{"formula": "NbNiIr2", "sg": "P4/mmm", "xc": "r²SCAN", "Fermi-level DOS including spin-orbit effects [per eV per atom]": 0.38, "E_coh (SOC) [eV atom⁻¹]": 6.43}
{"formula": "CaAuAl", "sg": "Pnma", "xc": "r²SCAN", "Fermi-level DOS including spin-orbit effects [per eV per atom]": 0.36}
{"formula": "CaYSbO", "sg": "P4/nmm", "xc": "r²SCAN", "Fermi-level DOS including spin-orbit effects [per eV per atom]": 0.07}
{"formula": "Hf3Co4P4", "sg": "Immm", "xc": "r²SCAN", "Fermi-level DOS including spin-orbit effects [per eV per atom]": 0.24, "E_coh (SOC) [eV atom⁻¹]": 5.52}
{"formula": "Y4PtAl3", "sg": "Pmm2", "xc": "r²SCAN", "Fermi-level DOS including spin-orbit effects [per eV per atom]": 0.61, "E_coh (SOC) [eV atom⁻¹]": 4.71}
{"formula": "Ca2Pt2In3Sn", "sg": "Cm", "xc": "r²SCAN", "Fermi-level DOS including spin-orbit effects [per eV per atom]": 0.34}
{"formula": "RhPdPtCu", "sg": "P4mm", "xc": "r²SCAN", "Fermi-level DOS including spin-orbit effects [per eV per atom]": 0.68}
{"formula": "ZrRhAu2", "sg": "P4/nmm", "xc": "r²SCAN", "Fermi-level DOS including spin-orbit effects [per eV per atom]": 0.53}
{"formula": "TaZnAl", "sg": "Imma", "xc": "r²SCAN", "Fermi-level DOS including spin-orbit effects [per eV per atom]": 0.08, "E_coh (SOC) [eV atom⁻¹]": 4.53}
{"formula": "Cr2HfS4", "sg": "C2/m", "xc": "r²SCAN", "Fermi-level DOS including spin-orbit effects [per eV per atom]": 0.41, "E_coh (SOC) [eV atom⁻¹]": 4.75}
{"formula": "KSrPtO3", "sg": "C2/m", "xc": "r²SCAN", "Fermi-level DOS including spin-orbit effects [per eV per atom]": 0.49}
{"formula": "LaZrSn", "sg": "I4/mmm", "xc": "r²SCAN", "Fermi-level DOS including spin-orbit effects [per eV per atom]": 0.48}
{"formula": "Au2PdSn", "sg": "I-4m2", "xc": "r²SCAN", "Fermi-level DOS including spin-orbit effects [per eV per atom]": 0.41}
{"formula": "Cr3CoIr4", "sg": "I4/mmm", "xc": "r²SCAN", "Fermi-level DOS including spin-orbit effects [per eV per atom]": 0.72, "E_coh (SOC) [eV atom⁻¹]": 5.29}
{"formula": "Ba2CuSnS5", "sg": "Cmc2_1", "xc": "r2SCAN+rVV10", "Fermi-level DOS including spin-orbit effects [per eV per atom]": 0.31}
{"formula": "Sc4SbSe2S", "sg": "P2/m", "xc": "r²SCAN", "Fermi-level DOS including spin-orbit effects [per eV per atom]": 0.50}
{"formula": "Sn2SbTe", "sg": "I4_1/amd", "xc": "r2SCAN+rVV10", "Fermi-level DOS including spin-orbit effects [per eV per atom]": 0.37}
{"formula": "TaMoPt6", "sg": "Pmm2", "xc": "r²SCAN", "Fermi-level DOS including spin-orbit effects [per eV per atom]": 0.52}
{"formula": "Lu5Ir4Si10", "sg": "P4/mbm", "xc": "r²SCAN", "Fermi-level DOS including spin-orbit effects [per eV per atom]": 0.36, "E_coh (SOC) [eV atom⁻¹]": 5.81}
{"formula": "Ba8Bi4O3", "sg": "I4/mmm", "xc": "r2SCAN+rVV10", "Fermi-level DOS including spin-orbit effects [per eV per atom]": 0.69}
{"formula": "La4NiIr2", "sg": "C2/m", "xc": "r²SCAN", "Fermi-level DOS including spin-orbit effects [per eV per atom]": 0.82, "E_coh (SOC) [eV atom⁻¹]": 5.25}
{"formula": "Na6IF12", "sg": "R-3", "xc": "r²SCAN", "Fermi-level DOS including spin-orbit effects [per eV per atom]": 0.27}
{"formula": "NaPd2PtSi2", "sg": "Imm2", "xc": "r²SCAN", "Fermi-level DOS including spin-orbit effects [per eV per atom]": 0.24}
{"formula": "MnPdAuIn", "sg": "F-43m", "xc": "r²SCAN", "Fermi-level DOS including spin-orbit effects [per eV per atom]": 0.36}
{"formula": "PbTh2N2", "sg": "I4/mmm", "xc": "r²SCAN", "Fermi-level DOS including spin-orbit effects [per eV per atom]": 0.26}
{"formula": "ZrCuSn", "sg": "P6_3mc", "xc": "r²SCAN", "Fermi-level DOS including spin-orbit effects [per eV per atom]": 0.38}
{"formula": "Ta3Nb6Mo", "sg": "P21/m", "xc": "r²SCAN", "Fermi-level DOS including spin-orbit effects [per eV per atom]": 1.17}
{"formula": "Sr2In5Sn", "sg": "I4mm", "xc": "r²SCAN", "Fermi-level DOS including spin-orbit effects [per eV per atom]": 0.35}
{"formula": "Sc6TeSe2S3", "sg": "C2/m", "xc": "r²SCAN", "Fermi-level DOS including spin-orbit effects [per eV per atom]": 0.47}
{"formula": "Sc5SnSi2", "sg": "I4/mcm", "xc": "r²SCAN", "Fermi-level DOS including spin-orbit effects [per eV per atom]": 0.94}
{"formula": "Mg3TaRh4", "sg": "Pmmm", "xc": "r²SCAN", "Fermi-level DOS including spin-orbit effects [per eV per atom]": 0.33, "E_coh (SOC) [eV atom⁻¹]": 4.84}
{"formula": "BaIr2Ga2", "sg": "Fddd", "xc": "r²SCAN", "Fermi-level DOS including spin-orbit effects [per eV per atom]": 0.06}